Computed values

| crystal | space group | case | functional | remark | smallest-magnitude principal value of the ¹³C hyperfine tensor [MHz] | principal ¹³C hyperfine coupling constant of intermediate magnitude [MHz] | ¹³C hyperfine tensor eigenvalue with the largest absolute value [MHz] | core-polarization correction to the ¹³C Fermi-contact hyperfine coupling [MHz] |
|---|---|---|---|---|---|---|---|---|
| 4H-SiC | P63mc | vacancy of Si, 4H polytype, charge -3, spin 1/2, on the quasi-cubic site of Si, about Cs symmetry, nucleus: C with 3 Si at 1.78 to 1.79 Å, 3.39 Å from the atom with the most spin, mean of 2 alike | HSE06 | - | 6.15 | 6.19 | 24.4 | -6.65 |
| diamond (C) | - | boron–vacancy pair (BC–VC), charge 0, spin 1/2, about Cs symmetry, nucleus: C with 3 C at 1.50 to 1.51 Å, 2.67 Å from the atom with the most spin | HSE06 | may be spin-contaminated | -31.5 | -32.9 | -103 | 28.1 |
| alpha-quartz SiO₂ | P3₂21 | carbon at the silicon position (CSi), charge -1, spin 1/2, about C1 symmetry, nucleus: C with 3 O at 1.33 to 1.36 Å, part of the defect and with the most spin | HSE06 | this charge is never the stable one | 352 | 353 | 569 | -75.5 |
| beta-Si₃N₄ | - | carbon at the silicon position (CSi), charge -1, spin 1/2, about C1 symmetry, nucleus: C with 3 N at 1.44 to 1.46 Å, part of the defect and with the most spin | HSE06 | this charge is never the stable one | 109 | 109 | 342 | -93.9 |
| α-Al₂O₃ | - | carbon–nitrogen complex (CAl–NO), charge -1, spin 1/2, about C1 symmetry, nucleus: C with 1 N at 1.38 Å and 2 O at 1.44 Å, part of the defect and with the most spin | HSE06 | this charge is never the stable one | 225 | 226 | 453 | -84.6 |
| MgO | Fm3̄m | carbon at the oxygen position (CO), charge +2, spin 1, about C2v symmetry, nucleus: C with 1 O at 1.39 Å and 4 Mg at 2.10 to 2.30 Å, part of the defect and with the most spin | HSE06 | this charge is never the stable one | -22.4 | 85.4 | 87.7 | -79.2 |
| wurtzite AlN | P63mc | C on N's site next to a vacancy of Al, charge -1, spin 1/2, about Cs symmetry, nucleus: C with 3 Al at 1.93 to 1.94 Å, part of the defect, 3.4 Å from the atom with the most spin | HSE06 | this charge is never the stable one | 2.31 | -8.11 | 9.84 | 1.40 |
| monoclinic HfO2 | P21/c | interstitial C, charge +3, spin 1/2, about C1 symmetry, nucleus: C with 3 O at 1.35 to 1.39 Å and 3 Hf at 2.62 to 2.74 Å, part of the defect and with the most spin | HSE06 | this charge is never the stable one | 400 | 401 | 590 | -62.0 |